Simulation summary

compound  system  functional  remark  d(Si–Cl) of the reacting pair at the TS [Å]  d(Mo–O) of the reacting pair at the TS [Å]  d(Si–O) of the reacting pair at the TS [Å]  d(Mo–Cl) of the reacting pair at the TS [Å]
monoclinic HfO2(-111) hydroxylated to 2.3 OH/nm² at terminal sites and 2.3 OH/nm² at bridging sites  reaction O-[C3H9Si]* + MoO2Cl2 → O-MoO2Cl* + [C3H9Si]Cl at a full inhibitor layer of (dimethylamino)trimethylsilane (bound by SiMe3(NMe2) + H* → SiC3H9* + C2H7N; 3.1 per nm²), 1.31 nm² supercell  r²SCAN+rVV10  an unconfirmed saddle  2.41  1.86  1.91  2.52